Computed values

With PET-OMat-S (machine-learned potential), we obtain for CdGe4Se2Te3 (space group I4mm) a volume of 27 Å³ per atom.

With DFT-r2SCAN, we obtain for WHfN$_{2}$ (space group P3m1, no. 156) a volume of 11 Å³ per atom.